We ran DFT-PBEsol on Y2Ag5Si2 (space group P4/mmm) (on the lattice of Y2Pd5Si2) and found that its B0 is 169 GPa.
When MgMnPd6 (space group I4mm) is calculated with PET-OMat-S (machine-learned potential), the B0 is 130 GPa.
We ran SevenNet-0 (machine-learned potential) on monoclinic HfZrGe2O8 (space group #8) and found that its B0 is 135 GPa.
When tetragonal TaCu4Al3 (space group #123) is calculated with DFT-r2SCAN, the B0 is 153 GPa.
We ran MACE-MPA-0 (machine-learned potential) on monoclinic La4NiPdSn8 (space group #8) and found that its B0 is 65 GPa.
When tetragonal RhCd3Cu4 (space group #139) (on the lattice of RhAu3Cu4) is calculated with DFT-PBEsol, the B0 is 172 GPa.
When triclinic SrAg2SiO3Se (space group #1) is calculated with MACE-MPA-0+D3(BJ) (machine-learned potential), the B0 is 54 GPa.
When rhombohedral potassium hexafluoroantimonate (space group #148) is calculated with DFT-HSE06, the B0 is 12 GPa.